## Ho5Ni2Sb [I4/mcm]
DFT-r2SCAN results
resistivity times mean free path along worst axis: 27.9 ×10⁻¹⁶ Ω m²

## La2Pt4GeSi3 [P-4m2]
DFT-r2SCAN results
resistivity times mean free path along worst axis: 55.0 ×10⁻¹⁶ Ω m²